Computed values

formula; symmetry; case; theory; remark; isotropic hyperfine interaction with the oxygen-17 nucleus [MHz]; A_dip(¹⁷O) (A∥ = A_iso + 2A_dip) [MHz]
monoclinic HfO2; P21/c; Fe on Hf's site, charge -1, spin 5/2, about C1 symmetry, nucleus: O with 3 Hf at 2.11 to 2.19 Å and 1 Fe at 2.30 Å, 2.3 Å from the atom with the most spin; r²SCAN on HSE06 geometries; in a test radical the isotropic part was over 25% off the all-electron value; -7.71; -1.97
α-quartz SiO2; P3221; pair made of the H interstitial and the F interstitial, charge -1, spin 1/2, about C1 symmetry, nucleus: O with 2 Si at 1.60 to 1.70 Å, 2.29 Å from the atom with the most spin; r²SCAN on HSE06 geometries; "this charge is never the stable one; in a test radical the isotropic part was over 25% off the all-electron value"; -34.9; -9.60